zirconium palladium phosphide (Zr3Pd4P4) (Immm, orthorhombic) by r2SCAN+SOC -> DOS near E_F (about ±0.4 eV) 0.364 states/eV per atom
molybdenum nickel silicide (MoNi2Si2) (P4/mbm, tetragonal), (100) face, 10.1-Å-thick slab by HISS -> DOS near E_F (about ±0.2 eV) 0.364 states/eV per atom
Nb-Ru compound Nb2Ru (P-3m1, trigonal), (10-10) face, 11.7-Å-thick slab by AM05 (remark: doubtful: it includes the strain energy of another functional's geometry) -> γ_surf 2.96 J m-2
AsRuSe (P2_1/c, monoclinic), Cl_Se defect, 1 out of 12 by BEEF-vdW -> theoretical electronic gap between occupied and empty levels 0.084 eV
AsCa2I (R-3m, rhombohedral), (11-20) face, 4.3-Å-thick slab by AM05 -> IP 3.77 eV
scandium iron phosphide (ScFe4P2) (P4_2/mnm, tetragonal), (001) face, 5.3-Å-thick slab by r2SCAN (remark: doubtful) -> WF 4.09 eV
tantalum tungsten germanide (TaWGe) (P31m, trigonal), Mo_Ta defect, 1 out of 9 by HSE06 -> substitution energy 1.08 eV
manganese nickel gold nitride (Mn4NiAuN2) (P-6m2, hexagonal), (11-20) face, 7.0-Å-thick slab by r2SCAN -> net magnetization 1.98 μB per atom
Mg4RhPd2Ag (R-3m), neutral Pd vacancy, 32-atom cell, from the pure elements by PET-MAD-S 1.6 (machine-learned potential) -> defect formation energy 1.75 eV
Pd-Au-Cu-In compound PdAu3Cu2In3 (P-62m, hexagonal) by r2SCAN+SOC (remark: doubtful: it includes the strain energy of another functional's geometry) -> enthalpy of formation -0.16 eV atom⁻¹
YSc7N8 (P4/mmm), C substituting for N (site 3 of 5), 6.25% C by PBEsol (remark: doubtful) -> total spin magnetic moment of the cell 0.353 Bohr magnetons, maximum atom-resolved spin moment 0.114 Bohr magnetons
scandium indium oxide (Sc6In2O) (Fm-3m, cubic), (111) face, 5.1-Å-thick slab by HSE06 -> DOS near E_F (about ±0.2 eV) 0.989 states/eV per atom
V-Mn-Al compound V4MnAl (P4/mmm, tetragonal), Zr_V defect (next to 4 Al, 1 Mn and 9 V), 1 out of 16 by PET-OMAD-S (machine-learned potential) (remark: doubtful: it relaxed to a cell whose proportions differ from the given one's by over 8%) -> substitution energy 0.24 eV
Sc-Ir-Bi compound Sc4IrBi2 (I4/mcm, tetragonal), (100) face, 11.0-Å-thick slab by r2SCAN -> average nearest-neighbour interatomic distance 2.778 Å, separation of the film's two opposite outermost atomic planes 9.472 Å, closest atom–atom distance 2.582 Å
Cd2CsRb3Sn2Te8 (P222, orthorhombic) by HSE06 -> enthalpy of formation -0.76 eV atom⁻¹
indium cadmium titanium chloride (InCdTiCl6) (P312, trigonal) by r2SCAN -> maximum atom-resolved spin moment 0.880 Bohr magnetons